DFT results

According to r2SCAN with semicore states, an In atom (bonded to 6 O at 2.10 to 2.61 Å) in InGaZnO₄ in the amorphous state (melt-quench model no. 7, without defects) (remark: such values missed their lab check, which had only other elements; a learned potential made the glass) has a ¹¹⁵In NQCC (C_Q) of -251 MHz.